Computed values

Compound	Space group	Case	Theory	Quadrupole coupling constant CQ(²⁷Al) [MHz]	Atomic spin population (Voronoi partitioning) [electrons]
wurtzite AlN	P6_3mc	substitutional Ta impurity at the Al site, charge 0, spin 1, about C3v symmetry, nucleus: Al with 4 N at 1.89 to 1.97 Å, 4.62 Å from the atom with the most spin	PBEsol on HSE06 geometries	5.79	0.005
alpha-Al2O3	R-3c	Rh interstitial, charge 0, spin 1/2, about C1 symmetry, nucleus: Al with 6 O at 1.85 to 1.97 Å, 3.99 Å from the atom with the most spin	DD-PBE0 on HSE06 geometries	1.84	0.005